Relaxed structures from a DFT study of H2 adsorbed on Al-terminated Al3Ti(110) precovered with 21.4 H per nm²

They can include metastable forms and reference structures, such as a clean host or a free molecule. Learned potentials proposed many of the starting structures, and made any amorphous part.

A slab (Al66H32Ti18), relaxed in rev-vdW-DF2 with the first 48 atoms held:
116
Lattice="10.842 0 0 -2.7105 12.9145 0 0 0 25" pbc="T T F"
Al 1.355 2.152 6
Al 4.066 2.152 6
Al 6.776 2.152 6
Al 9.487 2.152 6
Al -1.355 6.457 6
Al 1.355 6.457 6
Al 4.066 6.457 6
Al 6.776 6.457 6
Al -1.355 10.762 6
Al 1.355 10.762 6
Al 4.066 10.762 6
Al 6.776 10.762 6
Al 0 0 7.355
Ti 2.711 0 7.355
Al 5.421 0 7.355
Ti 8.132 0 7.355
Ti 0 4.305 7.355
Al 2.71 4.305 7.355
Ti 5.421 4.305 7.355
Al 8.132 4.305 7.355
Al 0 8.61 7.355
Ti 2.711 8.61 7.355
Al 5.421 8.61 7.355
Ti 8.131 8.61 7.355
Al 1.355 2.152 8.71
Al 4.066 2.152 8.71
Al 6.776 2.152 8.71
Al 9.487 2.152 8.71
Al -1.355 6.457 8.71
Al 1.355 6.457 8.71
Al 4.066 6.457 8.71
Al 6.776 6.457 8.71
Al -1.355 10.762 8.71
Al 1.355 10.762 8.71
Al 4.066 10.762 8.71
Al 6.776 10.762 8.71
Ti 0 0 10.066
Al 2.711 0 10.066
Ti 5.421 0 10.066
Al 8.132 0 10.066
Al 0 4.305 10.066
Ti 2.71 4.305 10.066
Al 5.421 4.305 10.066
Ti 8.132 4.305 10.066
Ti 0 8.61 10.066
Al 2.711 8.61 10.066
Ti 5.421 8.61 10.066
Al 8.131 8.61 10.066
Al 9.492 2.13 11.444
Al 6.781 2.153 11.406
Al 1.372 6.42 11.439
Al 6.771 6.496 11.418
Al 9.483 6.468 11.408
Al 4.025 10.709 11.366
Al 6.818 10.714 11.364
Al -1.359 10.806 11.446
Al 1.337 10.761 11.434
Al 1.354 2.149 11.474
Al 4.091 2.161 11.485
Al 4.068 6.458 11.464
Al 0.02 8.541 12.624
Al 5.439 8.575 12.634
Al 0.024 0.058 12.707
Al 5.46 0.095 12.683
Al 8.111 4.187 12.652
H 5.423 11.037 12.733
Al 2.703 4.126 12.783
Ti 2.718 8.618 12.849
Ti 8.169 8.656 12.83
Ti 5.41 12.832 12.817
Ti -0.047 4.303 12.904
Ti 5.457 4.374 12.899
Ti 0.024 12.913 12.953
H 9.319 4.792 13.946
H 6.881 5.07 13.883
H -1.224 9.062 13.945
H 1.268 8.743 14.012
H 4.074 12.217 13.987
H 6.785 12.236 13.971
H 1.566 12.527 13.988
Al 6.788 2.15 14.084
Al 9.399 2.074 14.165
Al 1.364 6.383 14.155
Al -1.359 6.596 14.188
Al 1.435 10.669 14.228
Al -1.259 10.927 14.227
H 2.976 1.243 14.289
Al 4.044 6.726 14.263
Al 6.857 6.855 14.281
Al 4.051 10.436 14.29
Al 6.92 10.47 14.286
H 8.091 0.759 14.405
Al 1.236 2.051 14.374
H -0.17 3.358 14.432
H 4.643 5.126 14.355
H 5.72 3.6 14.514
H 0.567 4.893 14.499
Al 4.18 2.561 14.587
H 3.276 8.427 14.605
H 7.639 8.634 14.602
H -0.533 12.475 14.623
H 5.577 1.398 14.986
H 10.495 1.287 15.147
H 8.096 2.799 15.114
H -0.004 7.045 15.2
H 2.681 6.082 15.287
H 0.108 10.282 15.283
H 8.188 6.218 15.357
H 5.488 7.098 15.351
H 5.488 10.284 15.351
H 2.73 11.03 15.416
H 8.247 11.082 15.385
H 1.605 2.425 15.877
H 3.93 2.821 16.135
H 3.051 0.322 17.206
H 0.531 12.549 17.444

A slab (Al66H32Ti18), relaxed in rev-vdW-DF2 with the first 48 atoms held:
116
Lattice="10.842 0 0 -2.7105 12.9145 0 0 0 25" pbc="T T F"
Al 1.355 2.152 6
Al 4.066 2.152 6
Al 6.776 2.152 6
Al 9.487 2.152 6
Al -1.355 6.457 6
Al 1.355 6.457 6
Al 4.066 6.457 6
Al 6.776 6.457 6
Al -1.355 10.762 6
Al 1.355 10.762 6
Al 4.066 10.762 6
Al 6.776 10.762 6
Al 0 0 7.355
Ti 2.711 0 7.355
Al 5.421 0 7.355
Ti 8.132 0 7.355
Ti 0 4.305 7.355
Al 2.71 4.305 7.355
Ti 5.421 4.305 7.355
Al 8.132 4.305 7.355
Al 0 8.61 7.355
Ti 2.711 8.61 7.355
Al 5.421 8.61 7.355
Ti 8.131 8.61 7.355
Al 1.355 2.152 8.71
Al 4.066 2.152 8.71
Al 6.776 2.152 8.71
Al 9.487 2.152 8.71
Al -1.355 6.457 8.71
Al 1.355 6.457 8.71
Al 4.066 6.457 8.71
Al 6.776 6.457 8.71
Al -1.355 10.762 8.71
Al 1.355 10.762 8.71
Al 4.066 10.762 8.71
Al 6.776 10.762 8.71
Ti 0 0 10.066
Al 2.711 0 10.066
Ti 5.421 0 10.066
Al 8.132 0 10.066
Al 0 4.305 10.066
Ti 2.71 4.305 10.066
Al 5.421 4.305 10.066
Ti 8.132 4.305 10.066
Ti 0 8.61 10.066
Al 2.711 8.61 10.066
Ti 5.421 8.61 10.066
Al 8.131 8.61 10.066
Al 9.492 2.13 11.445
Al 6.781 2.153 11.406
Al 1.372 6.42 11.439
Al 6.771 6.495 11.418
Al 9.483 6.468 11.408
Al 4.025 10.709 11.366
Al 6.819 10.714 11.364
Al -1.359 10.806 11.446
Al 1.338 10.761 11.433
Al 1.354 2.149 11.475
Al 4.091 2.161 11.485
Al 4.068 6.458 11.464
Al 0.02 8.541 12.623
Al 5.44 8.575 12.633
Al 0.025 0.057 12.707
Al 5.461 0.094 12.683
Al 8.111 4.187 12.653
H 5.424 11.037 12.731
Al 2.703 4.126 12.784
Ti 2.718 8.618 12.847
Ti 8.169 8.656 12.83
Ti 5.411 12.832 12.818
Ti -0.047 4.303 12.903
Ti 5.456 4.374 12.9
Ti 0.024 12.913 12.956
H 9.319 4.793 13.946
H 6.882 5.071 13.882
H -1.224 9.064 13.943
H 1.27 8.738 14.013
H 4.077 12.213 13.989
H 6.784 12.234 13.974
H 1.569 12.525 13.988
Al 6.787 2.15 14.084
Al 9.399 2.074 14.165
Al 1.363 6.384 14.154
Al -1.36 6.596 14.188
Al 1.435 10.666 14.225
Al -1.258 10.929 14.229
H 2.982 1.25 14.284
Al 4.044 6.727 14.262
Al 6.856 6.855 14.282
Al 4.051 10.432 14.291
Al 6.92 10.469 14.286
H 8.091 0.759 14.406
Al 1.238 2.051 14.375
H -0.17 3.358 14.43
H 4.644 5.127 14.357
H 5.723 3.602 14.516
H 0.57 4.892 14.497
Al 4.18 2.569 14.6
H 3.279 8.429 14.6
H 7.639 8.634 14.602
H -0.529 12.478 14.631
H 5.577 1.4 14.988
H 10.497 1.29 15.149
H 8.096 2.799 15.113
H -0.005 7.043 15.199
H 2.681 6.087 15.289
H 0.11 10.279 15.284
H 8.187 6.218 15.358
H 5.487 7.1 15.352
H 5.488 10.281 15.352
H 2.729 11.025 15.418
H 8.248 11.08 15.386
H 1.611 2.439 15.872
H 3.939 2.828 16.149
H 2.173 8.058 17.409
H 1.974 8.783 17.383

A slab (Al66H32Ti18), relaxed in rev-vdW-DF2 with the first 48 atoms held:
116
Lattice="10.842 0 0 -2.7105 12.9145 0 0 0 25" pbc="T T F"
Al 1.355 2.152 6
Al 4.066 2.152 6
Al 6.776 2.152 6
Al 9.487 2.152 6
Al -1.355 6.457 6
Al 1.355 6.457 6
Al 4.066 6.457 6
Al 6.776 6.457 6
Al -1.355 10.762 6
Al 1.355 10.762 6
Al 4.066 10.762 6
Al 6.776 10.762 6
Al 0 0 7.355
Ti 2.711 0 7.355
Al 5.421 0 7.355
Ti 8.132 0 7.355
Ti 0 4.305 7.355
Al 2.71 4.305 7.355
Ti 5.421 4.305 7.355
Al 8.132 4.305 7.355
Al 0 8.61 7.355
Ti 2.711 8.61 7.355
Al 5.421 8.61 7.355
Ti 8.131 8.61 7.355
Al 1.355 2.152 8.71
Al 4.066 2.152 8.71
Al 6.776 2.152 8.71
Al 9.487 2.152 8.71
Al -1.355 6.457 8.71
Al 1.355 6.457 8.71
Al 4.066 6.457 8.71
Al 6.776 6.457 8.71
Al -1.355 10.762 8.71
Al 1.355 10.762 8.71
Al 4.066 10.762 8.71
Al 6.776 10.762 8.71
Ti 0 0 10.066
Al 2.711 0 10.066
Ti 5.421 0 10.066
Al 8.132 0 10.066
Al 0 4.305 10.066
Ti 2.71 4.305 10.066
Al 5.421 4.305 10.066
Ti 8.132 4.305 10.066
Ti 0 8.61 10.066
Al 2.711 8.61 10.066
Ti 5.421 8.61 10.066
Al 8.131 8.61 10.066
Al 9.492 2.129 11.445
Al 6.781 2.153 11.406
Al 1.372 6.42 11.439
Al 6.771 6.496 11.418
Al 9.483 6.468 11.408
Al 4.025 10.709 11.366
Al 6.818 10.714 11.364
Al -1.359 10.806 11.446
Al 1.337 10.76 11.434
Al 1.354 2.149 11.473
Al 4.091 2.161 11.485
Al 4.068 6.458 11.464
Al 0.019 8.54 12.624
Al 5.439 8.575 12.634
Al 0.025 0.058 12.707
Al 5.46 0.094 12.683
Al 8.111 4.187 12.652
H 5.423 11.037 12.733
Al 2.703 4.126 12.783
Ti 2.718 8.618 12.85
Ti 8.169 8.655 12.83
Ti 5.411 12.832 12.818
Ti -0.047 4.303 12.899
Ti 5.456 4.374 12.899
Ti 2.734 -0.001 12.957
H 9.32 4.789 13.946
H 6.882 5.069 13.882
H -1.224 9.065 13.943
H 1.268 8.741 14.012
H 4.075 12.216 13.988
H 6.785 12.235 13.972
H 1.568 12.527 13.988
Al 6.786 2.149 14.083
Al 9.398 2.073 14.167
Al 1.363 6.382 14.155
Al -1.359 6.593 14.188
Al 1.435 10.667 14.228
Al -1.258 10.929 14.229
H 2.977 1.249 14.288
Al 4.043 6.726 14.263
Al 6.857 6.855 14.281
Al 4.052 10.435 14.29
Al 6.92 10.469 14.285
H 8.091 0.758 14.407
Al 1.237 2.053 14.37
H -0.168 3.357 14.424
H 4.646 5.127 14.357
H 5.721 3.601 14.515
H 0.565 4.892 14.494
Al 4.179 2.567 14.597
H 3.275 8.425 14.605
H 7.639 8.632 14.602
H -0.53 12.478 14.632
H 5.575 1.399 14.987
H 8.092 2.8 15.11
H 10.494 1.295 15.155
H -0.004 7.042 15.2
H 2.68 6.08 15.287
H 0.108 10.28 15.284
H 8.188 6.216 15.357
H 5.488 7.099 15.351
H 5.488 10.283 15.351
H 2.73 11.03 15.417
H 8.247 11.081 15.385
H 1.606 2.446 15.868
H 3.935 2.826 16.145
H -0.213 4.023 17.072
H -0.842 4.38 17.282

A slab (Al66H32Ti18), relaxed in rev-vdW-DF2 with the first 48 atoms held:
116
Lattice="10.842 0 0 -2.7105 12.9145 0 0 0 25" pbc="T T F"
Al 1.355 2.152 6
Al 4.066 2.152 6
Al 6.776 2.152 6
Al 9.487 2.152 6
Al -1.355 6.457 6
Al 1.355 6.457 6
Al 4.066 6.457 6
Al 6.776 6.457 6
Al -1.355 10.762 6
Al 1.355 10.762 6
Al 4.066 10.762 6
Al 6.776 10.762 6
Al 0 0 7.355
Ti 2.711 0 7.355
Al 5.421 0 7.355
Ti 8.132 0 7.355
Ti 0 4.305 7.355
Al 2.71 4.305 7.355
Ti 5.421 4.305 7.355
Al 8.132 4.305 7.355
Al 0 8.61 7.355
Ti 2.711 8.61 7.355
Al 5.421 8.61 7.355
Ti 8.131 8.61 7.355
Al 1.355 2.152 8.71
Al 4.066 2.152 8.71
Al 6.776 2.152 8.71
Al 9.487 2.152 8.71
Al -1.355 6.457 8.71
Al 1.355 6.457 8.71
Al 4.066 6.457 8.71
Al 6.776 6.457 8.71
Al -1.355 10.762 8.71
Al 1.355 10.762 8.71
Al 4.066 10.762 8.71
Al 6.776 10.762 8.71
Ti 0 0 10.066
Al 2.711 0 10.066
Ti 5.421 0 10.066
Al 8.132 0 10.066
Al 0 4.305 10.066
Ti 2.71 4.305 10.066
Al 5.421 4.305 10.066
Ti 8.132 4.305 10.066
Ti 0 8.61 10.066
Al 2.711 8.61 10.066
Ti 5.421 8.61 10.066
Al 8.131 8.61 10.066
Al 9.492 2.13 11.445
Al 6.781 2.153 11.406
Al 1.372 6.42 11.44
Al 6.771 6.495 11.418
Al 9.483 6.468 11.408
Al 4.025 10.709 11.366
Al 6.819 10.714 11.364
Al -1.359 10.806 11.446
Al 1.338 10.761 11.433
Al 1.354 2.149 11.475
Al 4.091 2.161 11.485
Al 4.068 6.458 11.464
Al 0.02 8.541 12.623
Al 5.439 8.575 12.633
Al 0.025 0.057 12.707
Al 5.461 0.094 12.683
Al 8.111 4.186 12.653
H 5.424 11.037 12.732
Al 2.703 4.126 12.784
Ti 2.718 8.618 12.847
Ti 8.169 8.656 12.83
Ti 5.411 12.832 12.818
Ti -0.047 4.303 12.903
Ti 5.456 4.374 12.9
Ti 0.025 12.912 12.956
H 9.319 4.793 13.946
H 6.882 5.07 13.882
H -1.224 9.064 13.944
H 1.27 8.738 14.013
H 4.076 12.214 13.989
H 6.784 12.234 13.974
H 1.569 12.525 13.988
Al 6.787 2.149 14.083
Al 9.399 2.074 14.165
Al 1.363 6.384 14.155
Al -1.36 6.596 14.188
Al 1.436 10.666 14.225
Al -1.258 10.929 14.229
H 2.981 1.249 14.285
Al 4.044 6.727 14.261
Al 6.856 6.855 14.282
Al 4.051 10.432 14.291
Al 6.92 10.469 14.286
H 8.092 0.759 14.406
Al 1.237 2.052 14.375
H -0.17 3.358 14.43
H 4.644 5.127 14.356
H 5.723 3.601 14.515
H 0.57 4.892 14.498
Al 4.18 2.568 14.599
H 3.278 8.428 14.6
H 7.639 8.634 14.602
H -0.529 12.477 14.631
H 5.577 1.399 14.987
H 10.497 1.29 15.149
H 8.096 2.799 15.113
H -0.005 7.044 15.199
H 2.682 6.085 15.288
H 0.111 10.279 15.284
H 8.187 6.218 15.358
H 5.487 7.1 15.351
H 5.488 10.281 15.352
H 2.729 11.025 15.418
H 8.248 11.08 15.386
H 1.611 2.44 15.872
H 3.939 2.826 16.148
H 2.229 8.068 17.43
H 1.947 8.761 17.354
